Relaxed structures from a DFT study of Sb on Al's site at the Sb core of the 30° Shockley partial in AlSb (F-43m)

They can include metastable forms and reference structures, such as a clean host or a free molecule. Learned potentials proposed many of the starting structures, and made any amorphous part.

The defect in the dipole's cell (Al287Sb289), relaxed in r2SCAN:
576
Lattice="23.3494 -21.4254 1.0394 22.1577 21.4254 -0.9375 0 0 17.4789" pbc="T T T"
Sb 13.618 10.25 -0.395
Al 16.16 11.13 -0.261
Al 31.299 11.135 -0.336
Sb 18.741 6.681 -0.212
Sb 26.32 6.663 -0.182
Al 28.834 7.548 -0.242
Al 21.271 7.56 -0.177
Sb 21.236 10.234 -0.19
Sb 28.797 10.22 -0.246
Al 23.762 11.117 -0.186
Sb 16.181 13.811 -0.232
Al 18.72 14.693 -0.155
Al 26.28 14.677 -0.179
Al 18.817 4.009 -0.144
Al 26.396 3.991 -0.122
Sb 23.759 13.793 -0.144
Sb 18.779 17.37 -0.06
Sb 26.306 17.355 -0.09
Al 21.313 18.274 -0.032
Al 14.152 -3.184 0.244
Al 29.269 -3.126 0.252
Sb 31.914 -7.566 0.428
Al 11.692 -6.891 0.449
Sb 11.719 -4.259 0.409
Sb 34.464 -3.912 0.417
Al 34.445 -6.615 0.527
Sb 9.138 -7.635 0.637
Al 6.661 -3.181 0.785
Al 37.024 -3.065 0.912
Sb 6.754 -0.476 1.013
Al 4.28 0.472 1.113
Sb 44.866 -0.471 1.185
Al 42.375 0.449 1.243
Sb 37.192 -0.405 1.367
Sb 4.605 3.128 1.361
Al 7.169 3.971 1.442
Al 37.58 4.082 1.616
Sb 7.257 6.656 1.551
Sb 37.621 6.744 1.649
Al 9.805 7.539 1.717
Sb 10.589 -0.791 1.82
Sb 12.46 3.083 1.835
Sb 35.074 3.257 1.808
Al 32.59 7.613 1.799
Sb 32.574 10.271 1.822
Al 12.348 11.168 1.765
Sb 14.923 6.682 1.871
Sb 30.099 6.671 1.935
Sb 17.434 10.243 1.937
Al 27.539 11.106 1.948
Al 14.998 4.006 1.955
Al 30.163 3.996 2.003
Sb 22.54 6.668 2.014
Al 17.461 7.567 1.96
Al 25.06 7.551 2.004
Sb 25.021 10.224 1.994
Al 19.968 11.123 1.993
Sb 19.973 13.799 2.033
Sb 27.526 13.777 1.988
Sb 32.74 -0.458 2.118
Sb 20.096 3.112 2.06
Sb 27.659 3.099 2.068
Al 22.616 3.996 2.075
Al 22.5 14.685 2.051
Sb 22.538 17.361 2.144
Al 25.059 18.255 2.115
Sb 17.783 -0.459 2.227
Sb 25.304 -0.468 2.215
Al 20.277 0.444 2.209
Al 27.814 0.427 2.179
Al 12.906 0.469 2.199
Sb 20.4 -18.298 2.405
Al 22.922 -17.395 2.382
Sb 20.472 -7.579 2.45
Al 22.993 -6.695 2.443
Sb 15.4 -4.049 2.435
Sb 22.93 -4.021 2.362
Al 17.896 -3.132 2.362
Al 25.453 -3.139 2.376
Sb 22.996 -14.72 2.454
Al 17.975 -13.806 2.503
Al 25.526 -13.834 2.48
Sb 25.552 -11.157 2.496
Sb 17.979 -11.136 2.52
Al 20.496 -10.252 2.479
Sb 28.078 -7.606 2.514
Al 15.438 -6.723 2.507
Sb 30.564 -4.02 2.48
Al 33.089 -3.081 2.533
Al 12.95 -10.321 2.638
Al 28.09 -10.289 2.566
Sb 12.948 -7.669 2.64
Al 30.606 -6.697 2.588
Al 10.422 -3.383 2.564
Al 35.053 0.718 2.617
Sb 33.171 -11.189 2.702
Sb 35.715 -7.56 2.744
Al 7.88 -6.764 2.845
Sb 7.884 -4.093 2.932
Al 38.264 -6.703 2.983
Sb 38.319 -4.024 3.073
Al 40.879 -3.147 3.175
Sb 3.036 -0.49 3.251
Al 0.555 0.455 3.311
Sb 41.137 -0.478 3.409
Sb 8.353 0.262 3.399
Al 38.643 0.399 3.509
Sb 8.534 3.139 3.667
Sb 38.801 3.1 3.751
Sb 11.085 6.614 3.932
Al 36.37 7.616 3.857
Al 11.169 3.911 4.004
Al 33.872 4.178 4.004
Sb 33.833 6.818 3.993
Al 13.627 7.555 4.035
Sb 13.617 10.248 3.975
Al 31.312 11.131 4.028
Al 28.839 7.559 4.125
Sb 28.802 10.23 4.123
Al 16.158 11.135 4.112
Sb 16.172 13.818 4.142
Sb 16.288 3.118 4.174
Sb 31.431 3.103 4.175
Al 18.816 4.005 4.227
Al 26.394 3.991 4.246
Sb 18.741 6.678 4.158
Sb 26.326 6.665 4.187
Al 21.269 7.555 4.193
Sb 21.234 10.228 4.178
Al 23.758 11.109 4.184
Sb 23.751 13.781 4.223
Al 18.712 14.695 4.222
Al 26.269 14.661 4.189
Al 31.521 0.406 4.328
Sb 23.883 3.101 4.272
Sb 26.287 17.329 4.269
Sb 18.763 17.371 4.324
Al 21.298 18.274 4.348
Sb 14.017 -0.477 4.438
Sb 21.532 -0.457 4.408
Sb 29.022 -0.468 4.408
Al 24.04 0.43 4.391
Al 16.505 0.453 4.378
Al 21.662 -3.129 4.537
Sb 24.172 -18.298 4.562
Al 19.144 -17.4 4.605
Al 26.717 -17.401 4.605
Al 21.733 -13.826 4.643
Sb 24.262 -7.588 4.639
Al 19.21 -6.691 4.635
Sb 19.15 -4.019 4.56
Sb 26.733 -4.034 4.585
Al 14.125 -3.155 4.599
Al 29.257 -3.13 4.629
Sb 19.215 -14.721 4.673
Sb 26.793 -14.727 4.671
Sb 21.752 -11.149 4.664
Al 16.721 -10.253 4.716
Al 24.278 -10.264 4.672
Sb 16.698 -7.583 4.695
Al 26.791 -6.709 4.676
Al 29.349 -13.896 4.788
Sb 14.214 -11.152 4.817
Sb 29.376 -11.197 4.765
Sb 31.917 -7.571 4.796
Al 11.663 -6.775 4.811
Sb 11.654 -4.113 4.784
Sb 34.48 -3.914 4.781
Al 31.904 -10.268 4.864
Al 34.45 -6.62 4.894
Sb 9.143 -7.629 5.005
Al 6.623 -3.169 5.139
Al 35.111 0.717 5.233
Al 37.061 -3.102 5.262
Al 4.287 0.403 5.454
Sb 6.752 -0.538 5.645
Sb 44.806 -0.469 5.579
Al 42.31 0.445 5.648
Sb 37.422 -0.476 5.72
Sb 4.635 3.07 5.732
Sb 7.284 6.555 5.934
Al 7.236 3.823 5.957
Al 37.606 4.082 5.955
Sb 37.632 6.743 6.019
Sb 35.117 3.234 6.133
Al 9.807 7.525 6.093
Al 12.346 11.167 6.136
Sb 12.465 3.062 6.247
Sb 14.926 6.682 6.244
Al 32.585 7.631 6.204
Sb 32.571 10.29 6.209
Sb 10.199 -0.559 6.319
Al 14.985 4.003 6.33
Al 30.154 4.005 6.34
Sb 30.095 6.681 6.306
Al 17.461 7.567 6.328
Sb 17.437 10.243 6.304
Al 27.538 11.107 6.319
Sb 20.092 3.114 6.433
Sb 27.651 3.102 6.438
Al 22.614 3.994 6.448
Sb 22.539 6.667 6.385
Al 25.06 7.55 6.372
Sb 25.02 10.223 6.364
Al 19.971 11.121 6.362
Sb 19.978 13.796 6.4
Sb 27.524 13.776 6.357
Al 22.504 14.684 6.418
Sb 32.959 -0.397 6.471
Sb 22.549 17.359 6.51
Al 25.069 18.26 6.485
Sb 17.748 -0.45 6.586
Sb 25.275 -0.47 6.604
Al 12.659 0.389 6.56
Al 20.254 0.444 6.572
Al 27.774 0.429 6.578
Sb 22.926 -4.022 6.738
Al 17.875 -3.123 6.73
Al 25.448 -3.14 6.749
Sb 20.384 -18.3 6.777
Al 22.909 -17.395 6.752
Sb 22.99 -14.719 6.822
Al 25.52 -13.827 6.847
Sb 20.471 -7.577 6.826
Al 22.991 -6.695 6.816
Sb 15.371 -4.023 6.801
Sb 30.591 -3.998 6.843
Al 17.981 -13.802 6.871
Sb 17.981 -11.132 6.895
Sb 25.553 -11.15 6.861
Al 28.091 -10.273 6.92
Al 20.497 -10.25 6.852
Sb 28.088 -7.59 6.874
Al 15.424 -6.696 6.876
Al 10.348 -3.144 6.924
Al 33.121 -3.047 6.89
Al 12.938 -10.277 7.006
Sb 12.922 -7.614 6.994
Al 30.62 -6.681 6.953
Sb 33.169 -11.2 7.068
Sb 35.71 -7.561 7.116
Al 7.872 -6.748 7.206
Sb 7.873 -4.088 7.288
Al 38.257 -6.7 7.364
Sb 38.301 -4.018 7.471
Al 40.86 -3.136 7.559
Sb 3.03 -0.483 7.622
Al 0.562 0.456 7.664
Sb 41.049 -0.46 7.832
Al 38.545 0.473 7.967
Sb 38.786 3.148 8.135
Sb 8.623 3.013 8.178
Al 36.367 7.616 8.221
Al 33.87 4.056 8.347
Sb 11.115 6.664 8.307
Sb 33.858 6.728 8.35
Sb 13.629 10.269 8.345
Al 11.137 3.98 8.368
Al 13.644 7.582 8.405
Al 31.301 11.158 8.399
Al 9.018 0.336 8.518
Sb 16.282 3.121 8.547
Sb 31.395 3.13 8.533
Sb 18.74 6.681 8.529
Al 28.835 7.557 8.499
Sb 28.8 10.231 8.494
Al 16.17 11.142 8.48
Sb 16.187 13.819 8.509
Al 31.608 0.467 8.614
Sb 23.881 3.101 8.645
Al 18.809 4.007 8.599
Al 26.395 3.994 8.619
Sb 26.321 6.667 8.56
Al 21.269 7.559 8.563
Sb 21.237 10.234 8.55
Al 23.762 11.118 8.554
Sb 23.76 13.793 8.594
Al 18.725 14.698 8.588
Al 26.279 14.681 8.556
Sb 26.307 17.355 8.643
Sb 29.101 -0.458 8.742
Al 16.458 0.451 8.74
Sb 18.784 17.373 8.683
Al 21.319 18.276 8.714
Sb 13.96 -0.46 8.781
Sb 21.497 -0.457 8.782
Al 24.008 0.429 8.771
Sb 24.173 -18.296 8.92
Al 26.717 -17.404 8.944
Sb 19.131 -4.014 8.928
Al 21.646 -3.129 8.907
Al 19.145 -17.395 8.981
Sb 19.216 -14.717 9.045
Sb 26.793 -14.726 9.024
Al 21.735 -13.825 9.014
Sb 21.759 -11.148 9.033
Al 24.283 -10.261 9.04
Sb 24.269 -7.585 9.007
Al 19.197 -6.688 9.005
Al 26.799 -6.703 9.04
Sb 26.745 -4.027 8.95
Al 14.092 -3.128 8.973
Al 29.272 -3.125 8.991
Al 29.343 -13.868 9.11
Sb 29.372 -11.177 9.111
Al 16.711 -10.25 9.084
Sb 16.682 -7.577 9.061
Sb 11.606 -4.057 9.107
Sb 14.197 -11.139 9.181
Al 31.905 -10.265 9.227
Sb 31.915 -7.57 9.164
Al 11.644 -6.721 9.171
Sb 34.464 -3.913 9.156
Al 34.446 -6.617 9.266
Sb 9.136 -7.608 9.369
Al 6.655 -3.159 9.514
Al 37.024 -3.067 9.653
Sb 6.757 -0.48 9.717
Al 4.306 0.493 9.778
Sb 44.86 -0.47 9.948
Al 42.372 0.447 9.994
Sb 37.195 -0.407 10.112
Sb 4.649 3.147 10.086
Al 7.229 4.014 10.23
Sb 7.261 6.691 10.28
Al 37.582 4.079 10.355
Sb 37.625 6.741 10.387
Sb 35.075 3.258 10.548
Al 9.812 7.556 10.457
Al 32.592 7.625 10.536
Al 12.353 11.178 10.507
Sb 12.472 3.108 10.6
Sb 14.932 6.697 10.616
Sb 32.572 10.288 10.557
Al 14.993 4.022 10.705
Al 30.165 4.001 10.741
Sb 30.102 6.679 10.674
Al 17.466 7.576 10.702
Al 25.057 7.553 10.745
Sb 25.021 10.226 10.734
Sb 17.442 10.252 10.678
Al 19.975 11.132 10.733
Al 27.538 11.115 10.688
Sb 27.527 13.787 10.725
Sb 20.085 3.111 10.803
Sb 27.661 3.102 10.806
Al 22.608 3.993 10.818
Sb 22.536 6.667 10.755
Sb 19.985 13.808 10.773
Al 22.513 14.698 10.79
Sb 10.279 -0.49 10.856
Sb 32.743 -0.457 10.857
Al 20.216 0.44 10.948
Al 27.817 0.429 10.916
Sb 22.566 17.375 10.886
Al 25.091 18.284 10.854
Sb 25.307 -0.468 10.95
Sb 17.698 -0.448 10.962
Al 12.725 0.462 10.959
Sb 20.399 -18.299 11.142
Al 22.92 -17.394 11.115
Sb 22.931 -4.022 11.1
Al 17.855 -3.119 11.1
Al 25.454 -3.139 11.113
Sb 22.997 -14.719 11.19
Al 17.977 -13.805 11.241
Al 25.527 -13.832 11.209
Sb 25.553 -11.155 11.228
Al 20.499 -10.251 11.217
Sb 20.474 -7.578 11.187
Sb 28.079 -7.598 11.241
Al 15.411 -6.689 11.245
Al 22.995 -6.695 11.181
Sb 15.348 -4.017 11.167
Sb 30.567 -4.019 11.218
Sb 17.982 -11.135 11.257
Al 28.088 -10.278 11.282
Al 30.609 -6.696 11.323
Al 10.337 -3.134 11.276
Al 33.091 -3.081 11.271
Sb 33.176 -11.175 11.441
Al 12.927 -10.248 11.371
Sb 12.897 -7.573 11.362
Al 35.055 0.718 11.358
Sb 35.719 -7.552 11.485
Al 7.878 -6.745 11.577
Al 38.268 -6.699 11.724
Sb 7.88 -4.082 11.657
Sb 38.323 -4.021 11.815
Al 40.885 -3.145 11.918
Sb 3.113 -0.456 11.978
Al 0.609 0.452 12.048
Al 8.078 0.454 11.977
Sb 41.141 -0.477 12.161
Al 38.647 0.398 12.254
Sb 8.484 3.09 12.425
Sb 38.804 3.099 12.49
Al 36.367 7.626 12.582
Al 11.076 3.916 12.707
Al 33.872 4.182 12.741
Sb 11.083 6.62 12.674
Sb 33.833 6.823 12.728
Sb 13.62 10.253 12.717
Al 13.619 7.558 12.775
Al 31.314 11.138 12.766
Sb 16.278 3.116 12.919
Sb 31.432 3.105 12.912
Sb 18.739 6.677 12.9
Sb 26.327 6.666 12.926
Al 21.268 7.558 12.934
Al 28.839 7.564 12.864
Sb 21.238 10.234 12.919
Sb 28.803 10.236 12.861
Al 16.16 11.139 12.851
Al 23.763 11.12 12.923
Sb 16.178 13.822 12.883
Al 26.286 14.688 12.927
Sb 23.883 3.1 13.01
Al 18.809 4.002 12.973
Al 26.394 3.991 12.985
Sb 23.767 13.797 12.963
Al 18.719 14.7 12.962
Sb 26.325 17.367 13.016
Sb 21.524 -0.459 13.124
Sb 29.025 -0.468 13.144
Al 16.424 0.447 13.139
Al 24.034 0.428 13.12
Al 31.523 0.408 13.065
Sb 18.777 17.376 13.064
Al 21.315 18.28 13.085
Sb 13.906 -0.466 13.209
Sb 24.176 -18.294 13.29
Al 19.147 -17.401 13.342
Al 26.715 -17.391 13.311
Sb 19.14 -4.018 13.282
Sb 26.736 -4.037 13.322
Al 21.654 -3.13 13.269
Sb 19.219 -14.722 13.41
Sb 26.793 -14.715 13.399
Al 21.738 -13.827 13.381
Sb 21.757 -11.151 13.401
Al 24.282 -10.265 13.408
Al 16.72 -10.249 13.447
Sb 16.691 -7.58 13.416
Sb 24.265 -7.59 13.376
Al 19.206 -6.691 13.367
Al 26.795 -6.711 13.412
Al 14.089 -3.136 13.355
Al 29.259 -3.131 13.367
Al 29.332 -13.828 13.486
Sb 14.208 -11.139 13.525
Sb 29.367 -11.147 13.489
Sb 31.92 -7.559 13.535
Sb 11.573 -3.987 13.505
Sb 34.482 -3.908 13.521
Al 31.907 -10.252 13.6
Al 11.626 -6.68 13.553
Al 34.453 -6.613 13.633
Sb 9.137 -7.62 13.739
Al 6.686 -3.168 13.891
Al 37.063 -3.099 14.002
Al 35.108 0.72 13.974
Sb 6.867 -0.49 14.145
Al 4.38 0.463 14.179
Sb 44.845 -0.463 14.318
Al 42.339 0.447 14.389
Sb 37.419 -0.473 14.462
Sb 4.63 3.132 14.459
Al 7.185 4.021 14.569
Sb 7.252 6.695 14.645
Al 37.607 4.084 14.689
Sb 37.632 6.746 14.744
Al 9.804 7.553 14.821
Sb 35.117 3.237 14.87
Al 32.585 7.629 14.941
Sb 32.57 10.287 14.945
Al 12.35 11.176 14.875
Sb 12.418 3.058 14.961
Sb 14.912 6.668 14.984
Sb 30.095 6.679 15.042
Sb 17.434 10.238 15.044
Al 14.964 3.986 15.067
Al 30.154 4.003 15.078
Sb 22.539 6.666 15.123
Al 25.059 7.549 15.111
Al 17.452 7.56 15.069
Sb 25.018 10.222 15.103
Al 19.969 11.121 15.101
Al 27.536 11.102 15.058
Sb 19.984 13.798 15.139
Sb 27.518 13.772 15.099
Sb 32.957 -0.395 15.212
Sb 20.097 3.111 15.171
Sb 27.652 3.101 15.175
Al 22.617 3.993 15.186
Al 22.512 14.691 15.157
Sb 22.565 17.368 15.25
Al 25.088 18.276 15.223
Sb 17.769 -0.459 15.294
Sb 25.276 -0.474 15.332
Al 20.269 0.441 15.295
Al 27.774 0.427 15.312
Al 12.7 0.427 15.433
Sb 20.391 -18.298 15.515
Al 22.916 -17.395 15.484
Sb 15.379 -4.041 15.52
Sb 22.927 -4.026 15.469
Al 17.881 -3.131 15.461
Al 25.449 -3.144 15.485
Sb 22.995 -14.719 15.561
Al 17.983 -13.804 15.606
Al 25.523 -13.825 15.582
Sb 17.982 -11.134 15.624
Sb 25.554 -11.148 15.601
Al 20.5 -10.252 15.587
Sb 20.472 -7.58 15.556
Sb 28.087 -7.584 15.617
Al 15.429 -6.714 15.607
Al 22.993 -6.698 15.552
Sb 30.59 -3.995 15.584
Al 33.121 -3.044 15.63
Al 12.939 -10.291 15.719
Al 28.089 -10.265 15.664
Sb 12.925 -7.629 15.685
Al 30.62 -6.678 15.694
Sb 33.174 -11.178 15.809
Al 10.381 -3.315 15.819
Sb 35.714 -7.553 15.856
Al 7.872 -6.781 15.951
Sb 7.869 -4.121 16.048
Al 38.26 -6.696 16.103
Sb 38.304 -4.015 16.209
Al 40.862 -3.133 16.294
Sb 3.118 -0.466 16.343
Sb 10.413 -0.695 16.38
Al 0.62 0.452 16.4
Al 8.043 0.483 16.369
Sb 41.053 -0.456 16.562
Al 38.548 0.479 16.703
Sb 8.486 3.107 16.759
Sb 38.787 3.154 16.873
Al 36.369 7.605 16.95
Sb 11.08 6.627 17.04
Al 11.082 3.93 17.077
Al 33.869 4.054 17.086
Sb 33.857 6.725 17.087
Al 13.62 7.557 17.143
Sb 16.291 3.113 17.278
Sb 31.393 3.128 17.271
Al 31.603 0.466 17.354
Sb 23.885 3.098 17.382
Sb 14.122 -0.499 17.527
Sb 21.515 -0.461 17.507
Sb 29.095 -0.459 17.481
Al 24.02 0.426 17.503
Al 16.586 0.454 17.487
Al 21.656 -3.132 17.641
Sb 24.171 -18.295 17.661
Al 19.149 -17.394 17.719
Al 26.705 -17.393 17.681
Sb 24.268 -7.587 17.748
Al 19.204 -6.696 17.738
Sb 19.144 -4.023 17.656
Sb 26.743 -4.03 17.692
Sb 19.216 -14.715 17.783
Sb 26.79 -14.719 17.77
Al 21.737 -13.825 17.753
Sb 21.758 -11.148 17.772
Al 16.716 -10.263 17.818
Al 24.284 -10.263 17.782
Sb 16.691 -7.592 17.79
Al 26.799 -6.707 17.787
Al 29.333 -13.847 17.865
Sb 14.201 -11.154 17.899
Sb 29.368 -11.162 17.866
Al 31.905 -10.261 17.97
